DFT results

K2NiF4-type Ca2GeO4 by MS0 → median energy of the optical transitions 9.902 eV
orthorhombic Co2LiZr2 [Immm] by PET-OMat-S (machine-learned potential) → lowest optical phonon at the zone centre (negative if imaginary) 133.6 cm⁻¹